Computed values

We ran r²SCAN on Zr2CuGa3 [P63/mmc] and found that its DOS at EF is 0.49 per eV per atom.
When ErAu [Pm-3m] is calculated with r²SCAN, the DOS at EF is 0.46 per eV per atom.